DFT results

According to r2SCAN+rVV10//rev-vdW-DF2, atomic H adsorbed on Ru(10-15) precovered with 1.2 cymene per nm² (1.69 nm² cell, cymene: p-cymene) (remark: the same calculation in rev-vdW-DF2 missed its lab check on clean surfaces; the clean surface's cell may differ in width) has a change in adsorption energy from the clean surface (positive if weaker) of -0.33 eV.